DFT results

According to r2SCAN on r2SCAN+rVV10 geometries, a surface Mo atom (bonded to 10 Mo, and to S of the adsorbate; level with the adsorbate-free surface's top heavy atom; one of 3 alike) beside reacted COS (split into CO (on Mo) and S (on Mo)) on clean (110) surface of molybdenum (adsorbate coverage of 0.89 per nm²) (remark: other products may be lower) has a ground-state partial charge on Mo from Bader analysis of 0.17 e and an atoms-in-molecules (AIM) charge on Mo with the core vacancy present and its charge counted of -0.28 e.